DFT results

- RuRh3, (100) film, about 8 Å thick, with Co for the outermost Ru: HSE06 density of states within about 0.2 eV of the Fermi level 0.613 states/eV per atom, spin polarisation near the Fermi level -8.49 %, largest spin moment on one atom 2.559 μB
- In₂PSb (Cm): PBEsol volume 29.7 Å³ per atom